{"formula": "Bi2CuO4", "sg": "P4/ncc", "xc": "mBEEF", "remark": "not the ground state; doubtful: it includes the strain energy of another functional's geometry", "E_form [eV atom⁻¹]": -1.15}
{"formula": "BiClI2Zn3", "sg": "Pm", "xc": "GGA-PBEsol", "E_form [eV atom⁻¹]": -0.45}
{"formula": "SrZn2AlGe", "sg": "I4mm", "xc": "PET-OMAD-S (machine-learned potential)", "E_form [eV atom⁻¹]": -0.35}
{"formula": "Br3ClKPdRb", "sg": "Pm", "xc": "r²SCAN", "E_form [eV atom⁻¹]": -1.50}
{"formula": "ordered Si0.5Ge0.125Sn0.375", "sg": "P2", "xc": "r²SCAN", "E_form [eV atom⁻¹]": 0.14}
{"formula": "Ba2HfO6Ta", "sg": "P4/mmm", "xc": "rMS-RPBEl", "remark": "doubtful: it includes the strain energy of another functional's geometry", "E_form [eV atom⁻¹]": -2.95}
{"formula": "Ga3LaSc2", "sg": "P4/mmm", "xc": "PET-OMAD-S (machine-learned potential)", "E_form [eV atom⁻¹]": -0.62}
{"formula": "ordered Cu2ZnSi0.5Ge0.5S4", "sg": "Pm", "xc": "GGA-PBEsol", "E_form [eV atom⁻¹]": -0.55}
{"formula": "AgS2Y", "sg": "P-3m1", "xc": "HSE", "E_form [eV atom⁻¹]": -1.50}
{"formula": "SSeSi", "sg": "P21/c", "xc": "PET-OMAD-S+D3(BJ) (machine-learned potential)", "E_form [eV atom⁻¹]": -0.57}
{"formula": "GeHf2", "sg": "I4/mcm", "xc": "TM", "E_form [eV atom⁻¹]": -0.79}
{"formula": "NbS2Te2W", "sg": "P3m1", "xc": "rVV10", "E_form [eV atom⁻¹]": -0.54}